Computed values

Compound; Space group; Method; Calculated smallest direct gap [eV]
KSrGeO3F; P-6m2; HSE06@PBE; 4.475